Crystal & Symmetry & System & Method & Remark & Result & observed \\
\hline
LaF$_3$ & P6$_3$/mmc, hexagonal & (0001) facet & r2SCAN meta-GGA & - & γ$_{surf}$ 0.61 J/m² & - \\
PbBi$_2$Se$_4$ & R$\bar{3}$m, rhombohedral & - & phonons at Γ and the response to a field (r2SCAN+rVV10) & - & ε$_{static}$ as supplied to AMSET 69.0; ħω_po 20 meV & - \\
Ba$_2$InSbSe$_5$ & Cmc2$_1$, orthorhombic & - & HSE06 hybrid DFT & - & magnetic moment per atom 0.00 μB/atom & - \\
ScInTe$_2$ & R$\bar{3}$m, rhombohedral & - & r2SCAN+rVV10 & - & compression modulus 37 GPa & - \\
In$_2$GaSn & P4/mmm, tetragonal & - & r2SCAN+rVV10 & - & formation enthalpy 0.10 eV/atom & - \\
TlMn$_2$S$_4$ & P2/m, monoclinic & - & r2SCAN+DMFT at 600 K with a fixed double counting & - & resistivity change with the assumed scattering rate scaled by 0.1 9 %; DMFT power factor in the paramagnetic state at 600 K 6.7 μW/(cm K²); electronic contribution to the thermal conductivity of the paramagnetic phase at 600 K (DMFT) 1.9 W m-1 K-1 & - \\
sudburyite (PdSb) & - & - & anisotropic Eliashberg theory in r2SCAN & - & T$_c$ (anisotropic Eliashberg, r2SCAN) 1.2 K & superconducting temperature = 1.5 K (B8_1) \\
Na$_4$TiO$_4$ & P$\bar{1}$, triclinic & - & r2SCAN with the gap of HSE06, with independent particles & - & Im(ñ) of the film at 532 nm 0.00; index of refraction of the film at 532 nm 1.71 & - \\
Ga3S4 & P-43m & - & r2SCAN+rVV10 & - & V/N 22.0 Å3/atom & - \\
theta-Al$_2$O$_3$ & - & - & r2SCAN+rVV10 & - & density ρ 3.64 g/cm³; E$_{compound}$ − E$_{competing}$ phases 30 meV per atom; cohesive energy 6.55 eV/atom & density = 3.56 g/cm³ (θ, 293 K); Al2O3 (corundum, R-3c): cohesive energy = 731 kcal/mol \\
ZrSnSe$_4$ & Imm2, orthorhombic & - & rev-vdW-DF2 & - & V/N 26.2 Å3/atom & - \\
WRe$_2$B & Cmcm, orthorhombic & - & r2SCAN meta-GGA & - & intermediate-to-maximum principal plasma frequency ratio 0.95; flat-surface solar absorptance 40 %; visible light transmittance of a film 200 nm thick 0.00 %; plasmonic quality factor −ε$_1$/ε$_2$ at 555 nm 0.00; reflectance (555 nm) 57 %; reflectivity difference ΔR between polarisations at λ = 555 nm 9 points & - \\
ZnSn$_2$As$_2$ & R$\bar{3}$m, rhombohedral & - & r2SCAN+rVV10 & - & V/N 22.6 Å3/atom & - \\
LuAgTe2 & P3m1 & carriers: holes & a thermal average over PBEsol's bands (fitted to HSE06's, with spin-orbit coupling) & - & hole transport effective mass m*$_σ$ from HSE06 bands 0.288 m_0 & - \\
Cu$_2$BeSiTe$_4$ & I$\bar{4}$, tetragonal & temperature: 300 & r2SCAN+rVV10 & - & lattice thermal conductivity κ$_L$ in the c direction at 300 K from the phonon BTE with the r2SCAN functional 12.48 W m-1 K-1 & - \\
LiCuAl2Se4 & I-4 & - & r2SCAN meta-GGA & - & formation enthalpy -1.01 eV/atom & - \\
YAgW2O8 & C2/m & - & HSE06 hybrid DFT & - & formation enthalpy -2.29 eV/atom & - \\
TaW$_2$ & Fmmm, orthorhombic & - & r2SCAN+rVV10 & - & formation enthalpy -0.07 eV/atom & - \\
Sr3ZnIn & P21/m & - & r2SCAN meta-GGA & - & compression modulus 20 GPa & - \\
ScZrBi & I4/mmm, tetragonal & - & r2SCAN meta-GGA & - & degree of current spin polarization (negative when minority-spin dominated) 0.00 %; minimum plasma frequency over all directions 2.44 eV; highest Drude plasma frequency along any direction 3.67 eV; electron mean free path–resistivity product λρ_0 15.1 10⁻¹⁶ Ω m²; ρ × λ (best axis) 12.2 10⁻¹⁶ Ω m²; highest ρλ among the transport axes 29.0 10⁻¹⁶ Ω m² & - \\
orthorhombic VPO$_4$ & Cmcm, orthorhombic & start: r²SCAN & DFT (r2SCAN) & - & r2SCAN mean-field band gap underlying one-shot GW 0.85 eV & - \\
SrCaP2 & P-62m & bands: hse06, direction: fastest, kelvin: 250, field: 100, length: 50 & ensemble Monte Carlo (on r2SCAN's valleys corrected by HSE06) & still rising where the simulation ends & peak electron drift velocity at 250 K 0.97 10⁷ cm/s & - \\
Ca$_2$PBr & R$\bar{3}$m, rhombohedral & - & r2SCAN+rVV10 & - & maximum directional lattice thermal conductivity at 300 K from the Boltzmann transport equation with r2SCAN 3.18 W m-1 K-1 & - \\
CaTa2N3 & P63/mcm & - & r2SCAN meta-GGA & - & V/N 11.3 Å3/atom & - \\